{"compound": "Ni6ZnGa8", "space_group": "R-3", "system": "(0001) surface, 9.7 Å film", "method": "HSE06", "density of states within about 0.2 eV of the Fermi level [states/eV per atom]": 0.240}
{"compound": "magnesium manganese(III) oxide", "space_group": "Fddd", "method": "PBEsol", "largest spin moment on one atom [μB]": 3.211}